Simulation summary

the TiSi2(131) surface step CH3CH2C(ad) → CH3CHC(ad) + H(ad) (Strukturbericht C54, Si/Ti-terminated, cell edges a < b < c) was studied in rev-vdW-DF2 (remark: this method missed its lab check), where its activation barrier from the adsorbed reactant equals 0.60 eV.
One extra Mo atom in orthorhombic nickel monosilicide (Pnma, No. 62) (kick-out configuration on an Ni site) was studied in DFT-r2SCAN, where its Bader charge of Mo equals 0.16 e, its magnetic moment of Mo equals 0 μB, its relaxation volume equals 20.2 Å³, its shortest Mo-Si distance equals 2.38 Å and its shortest Mo-Ni distance equals 2.74 Å.
The band of the Al-O stretch of OH bonded to Al, Ga and In (mixed with the Ga-O stretch of O bonded to Al, Ga and In; 2 modes per cell) at the reacting site after the step O-H* + O-AlMe2* → (O)2AlMe* + CH4 (earlier: AlMe3 monomer binds at O-H and loses Me as CH4) on OH-terminated amorphous InGaZnO4 (6.9 OH nm⁻²) (supercell cross-section 1.2 nm²) was studied in r2SCAN+rVV10 (remark: not checked against measurements; one small patch, and a learned potential made the glass; noisy force constants; the product may have lower forms), where its infrared intensity (per cell, field normal to the surface) equals 10 km/mol.
the gas-phase dissociative electron attachment e⁻ + YCl3(PMe3) → YCl2(PMe3)⁻ (as loosely held pieces) + Cl was studied in ωB97M-V//ωB97X-D3(BJ) (remark: not checked against measurements; a ground state's spin is unsure), where its thermochemical threshold energy at 0 K equals 5.04 eV.
Within HSE06 on r2SCAN+rVV10 geometries, m-phase HfO2 (P21/c) containing lanthanum at 6.25% and niobium at 6.25% of all cations (lattice-matched to the polar phase's (001) plane under -2% biaxial strain, own minimum-energy orientation, cation disorder from a single Hf28La2Nb2O64 SQS) (remark: not checked against measurements) is found to have a highest filled level relative to the polar Pca21 film's (aligned at the anions) of -0.03 eV and a lowest empty level relative to the polar Pca21 film's (aligned at the anions) of -0.07 eV.
Be on Si's site next to P on Si's site in 4H-SiC (P63mc) (4H polytype, charge 0, spin 1/2, on the hexagonal site of Si and the quasi-cubic site of Si, about C1 symmetry, nucleus: Si with 4 C at 1.86 to 1.90 Å, 1.86 Å from the atom with the most spin, the highest in isotropic coupling's size of 3 such) was studied in DFT-HSE06, where its net spin on the atom (in its Voronoi cell) equals 0.006 electrons, its net s spin on the atom (in its PAW sphere) equals -0.003 electrons, its net p spin on the atom (in its PAW sphere) equals -0.005 electrons and its net d spin on the atom (in its PAW sphere) equals 0.010 electrons.
The reaction Ta-N + HBr → Ta-Br + H-N of one molecule with one Ta-N bond in amorphous Ta3N5 (at one 1.94 Å bond picked for a low product, with the attacked Ta bonded to 5 N, and the leaving N to 3 Ta at angles of 100° and 102° to the bond, in the product) was studied in r2SCAN+rVV10 (remark: a learned potential made the glass; other bonds change too; the molecule falls apart with no barrier; the attacked bond doesn't fully break), where its distance from the attacked Ta to the leaving N equals 2.05 Å, its distance from the attacked Ta to the molecule's Br equals 3.09 Å, its distance from the molecule's Br to the transferred H equals 3.01 Å and its distance from the leaving N to the transferred H equals 1.02 Å.
W substituting for Sc at the Σ3 (112)[1-10] symmetric tilt grain boundary in L12 Al3Sc (one solute atom per 1.64 nm²) was studied in RPBE (remark: not checked against measurements), where its segregation energy from a substitutional site in bulk Al3Sc (negative if bound) (most stable site) equals -1.13 eV.
Within DFT-PBEsol, K on Si's site in β-Si3N4 (P63/m) (charge -3, K relaxed off the site, like an interstitial beside a vacancy) (remark: its small supercell probably lowers the symmetry; rough, as a distortion around the defect is nearly unstable) is found to have a stretching force constant between K and N (the nearest N among the neighbors of K and of its starting site) of 4.1 eV/Å², a stretching force constant between K and N (the 2nd nearest N among the neighbors of K and of its starting site) of 2.6 eV/Å², a stretching force constant between K and N (the 3rd to 4th nearest N among the neighbors of K and of its starting site) of 1.4 eV/Å² and a stretching force constant between K and N (the 5th nearest N among the neighbors of K and of its starting site) of -0.1 eV/Å².
Within DFT-r2SCAN, the Σ7 (21-30)[0001] symmetric tilt grain boundary in hcp Ru (stretched perpendicular to the GB plane at 0 K, in-plane lattice parameters fixed, bicrystal of 54 sites, 4.3 Å minimum width, GBs 12 Å apart, energy cutoff of 450 eV, strain measured from the undoped bicrystal length, tension taken as positive) is found to have a normal stress (at 0% strain) of 0.3 GPa, a normal stress (at 3% strain) of 12.9 GPa, a normal stress (at 6% strain) of 21.9 GPa, a normal stress (at 9% strain) of 28.3 GPa, a normal stress (at 12% strain) of 30.6 GPa and a normal stress (at 12.75% strain) of 30.7 GPa.
the elementary step Co(CH2CHCH2)(CO)3* → Co(CH2CHCH2)(CO)2* + CO* on CoSi2(110) with mixed Co/Si termination was studied in r2SCAN+rVV10//rev-vdW-DF2 (remark: this method puts whole depositions too far uphill; an adsorbed state has a lower form, perhaps behind a barrier), where its reaction energy (each species adsorbed separately) equals -2.95 eV.
Within PBEsol + Landauer transport, Mn occupying Al sites at a symmetric tilt boundary in CsCl-type RuAl (Σ = 5, boundary plane (210), tilt axis [001]) (solute coverage 2.51 atoms/nm²) (remark: the same calculation in r2SCAN missed its lab check on pure metals' clean boundaries; what a magnetic solute adds depends strongly on the functional; may not be converged) is found to have a specific resistance of one spin channel alone (spin up) of 3.76 fΩ m² and a specific resistance of one spin channel alone (spin down) of 3.80 fΩ m².
An O atom (bonded to H and C, and to Zn of the surface; donating an H bond to O) of intact adsorbed MeOH on fluorinated wurtzite ZnO(10-10), with 11.9 F per nm² (coverage 0.75 per nm²) was studied in r2SCAN ΔSCF on r2SCAN+rVV10 geometries (remark: not checked against measurements; the surface is metastable, as it has a lower form), where its core-level O 1s binding-energy shift (relative to O bonded to H and C in gaseous MeOH) equals -0.09 eV, its initial-state part of the O 1s shift (relative to O bonded to H and C in gaseous MeOH) equals 2.04 eV and its final-state (screening) part of the O 1s shift (relative to O bonded to H and C in gaseous MeOH) equals -2.13 eV.
Within r2SCAN molecular dynamics, one impact of a neutral 50 eV Ar atom on bare α-quartz SiO2(0001) with a siloxane-bridged termination (impacting along the normal, in-plane distances 1.66 Å from the uppermost O and 1.59 Å from an O 0.2 Å below the top, at 0 K) (remark: not checked against measurements; a longer run might end differently; one trajectory, not a mean) is found to have a relaxed depth of the Ar that stays (below the host's highest atom, negative above it) of 1.7 Å, a distance from the Ar that stays to the nearest O atom (after relaxing) of 2.63 Å and a number of the slab's bonds left broken (between the atoms that remain, after relaxing) of 0.00.
Within DFT-PBEsol, cubic zinc-blende Al0.67Sc0.33N with 8.33% of the cations substituted by Ca and 8.33% by Ti (zero external stress, random alloy modelled by one Al24Sc16Ti4Ca4N48 SQS) (remark: not checked against measurements) is found to have an energy relative to the wurtzite phase of 120.5 meV per formula unit.
Mg on Al's site next to a vacancy of O in θ-Al2O3 (C2/m) (charge 0, spin 1/2, on the O site with 3 Al at a mean 1.83 Å and the Al site with 6 O at a mean 1.93 Å, about C1 symmetry, nucleus: Al with 3 O at 1.74 to 1.78 Å, with the most spin) was studied in r2SCAN on HSE06 geometries (remark: this charge is never the stable one), where its quadrupole coupling eQVzz/h of ²⁷Al equals 7.60 MHz and its net spin on the atom (in its Voronoi cell) equals 0.455 electrons.